Simulation summary

We ran r2SCAN+rVV10 on AgAu₂SiTe₄ (I-42m) and found that its mean Bader basin volume (Ag) is 24.6 Å³, its mean Bader basin volume (Au) is 28.4 Å³, its mean Bader basin volume (Si) is 17.7 Å³ and its mean Bader basin volume (Te) is 34.0 Å³.

We ran r2SCAN+rVV10 on Ta3S8Br6 (P-1) and found that its mean Bader basin volume (Ta) is 12.0 Å³, its mean Bader basin volume (S) is 24.3 Å³ and its mean Bader basin volume (Br) is 34.8 Å³.

We ran r2SCAN on B₆Nb₃Ta₂ (Cmmm) and found that its mean Bader basin volume (Ta) is 13.1 Å³, its mean Bader basin volume (Nb) is 12.2 Å³ and its mean Bader basin volume (B) is 9.2 Å³.

When AsBaBiPd₂ (P2₁/m) is calculated with r2SCAN, the mean Bader basin volume (Ba) is 25.9 Å³, the mean Bader basin volume (Pd) is 21.6 Å³, the mean Bader basin volume (Bi) is 28.8 Å³ and the mean Bader basin volume (As) is 21.9 Å³.

When BaBr₅Pd (C2/c) is calculated with r2SCAN+rVV10, the mean Bader basin volume (Ba) is 28.1 Å³, the mean Bader basin volume (Pd) is 15.5 Å³ and the mean Bader basin volume (Br) is 31.9 Å³.

We ran r2SCAN on NaNd₂O₆Os (P2₁/c) and found that its mean Bader basin volume (Na) is 7.0 Å³, its mean Bader basin volume (Nd) is 16.4 Å³, its mean Bader basin volume (Os) is 10.5 Å³ and its mean Bader basin volume (O) is 13.3 Å³.

When GaLaSe₂ (P2₁/m) is calculated with r2SCAN+rVV10, the mean Bader basin volume (La) is 21.1 Å³, the mean Bader basin volume (Ga) is 18.5 Å³ and the mean Bader basin volume (Se) is 29.5 Å³.

When BaPbOS (Pca21) is calculated with r2SCAN+rVV10, the mean Bader basin volume (Ba) is 26.6 Å³, the mean Bader basin volume (Pb) is 30.4 Å³, the mean Bader basin volume (O) is 18.2 Å³ and the mean Bader basin volume (S) is 30.1 Å³.